| Compound | Symmetry | System | Method | net magnetic moment μ [μ_B/atom] | expt. |
|---|---|---|---|---|---|
| Co8W3Mn | No. 115 | on the lattice of NbW3Co8 | HSE12 | 1.68 | - |
| ZnRhBa2Se6 | No. 225 | - | r²SCAN | 0.28 | - |
| Fe4Ni | I4/m | - | GGA-PBEsol | 2.16 | Fe0.8Ni0.2 (alloy): saturation moment per atom = 2.22 μB |
| AlCo3Mn2 | No. 164 | - | r²SCAN | 1.34 | - |